Computed values

1. RuMnSrP2 in I-4m2: DFT-r2SCAN electronic DOS at the Fermi energy 0.45 per eV per atom
2. ordered La2ZnIn0.5Al0.5 in R-3m: DFT-r2SCAN electronic DOS at the Fermi energy 1.03 per eV per atom
3. ZnIrNiTa in I-4m2: DFT-r2SCAN electronic DOS at the Fermi energy 0.15 per eV per atom
4. Zr2Se2S in Immm: DFT-r2SCAN electronic DOS at the Fermi energy 0.43 per eV per atom